YCuIn(101̄0) slab in P6̄2m, No. 189, 12.9 Å film by SG4 (remark: doubtful: it includes the strain energy of another functional's geometry) → surface energy 1.53 J/m2